Within B3LYP-D4/C-PCM with no outer waters, aqueous [ZrCl3(H2O)4]⁺ (pentagonal bipyramidal, singlet) is found to have a shortest Zr–Cl bond length of 2.445 Å, a maximum bond length r_max(Zr–Cl) of 2.476 Å, a shortest Zr–O(water) distance of 2.232 Å and a maximum Zr–O(water) bond length of 2.299 Å.